{"formula": "reaction PHCl2(g) + e⁻ → PCl2⁻(g) + H(g)", "xc": "B2GP-PLYP-D3(BJ)//ωB97X-D3(BJ)", "remark": "not checked against measurements", "0 K thermochemical limit for the reaction [eV]": 1.42}